| crystal | method | result |
|---|---|---|
| MoI<sub>4</sub> + SiF<sub>2</sub> → Mo(SiF<sub>2</sub>I)I<sub>3</sub> (insertion, gas phase) | ωB97X-D3(BJ) | Hirshfeld charge on the Mo in the product 0.30 e; Hirshfeld charge on the Si in the product 0.24 e |
| the gas-phase oxidative addition MoHCp(CO)2 + N2H4 → MoH(NH2)2Cp(CO)2 | ωB97X-D3(BJ) | Hirshfeld charge on the Mo in the product 0.52 e |